Calculated properties

Hf(CH3)4···Al(CH3)2F product complex formed by gas-phase ligand exchange between Hf(CH3)3F and Al(CH3)3, singlet; ωB97X-D3(BJ); scissile Hf–F bond distance: 2.11 Å; bond order (Mayer) of the Hf–F bond broken on going from reactants to products: 0.47; scissile Al–C bond distance: 2.06 Å; bond order (Mayer) of the Al–C bond broken on going from reactants to products: 0.73; d(Hf–C) for the bond formed by the reaction: 2.51 Å; MBO of the Hf–C bond that forms in the reaction: 0.41